{"formula": "francium bromide FrBr₂", "sg": "C2/m", "xc": "r²SCAN", "unit-cell parameter a [Å]": 7.145, "lattice parameter b [Å]": 7.144, "cell parameter along the c axis [Å]": 11.67, "density [g cm⁻³]": 4.479, "average nearest-neighbor distance ⟨dNN⟩ [Å]": 3.046, "lattice angle β of the conventional cell [deg]": 107.7}
{"formula": "Ga₂NSb", "sg": "Pmc2₁", "case": "-2.4% uniaxial strain parallel to [100]", "xc": "r²SCAN+SOC", "electronic DOS in a window of about ±0.2 eV centered on the Fermi energy [states/eV per atom]": 0.199}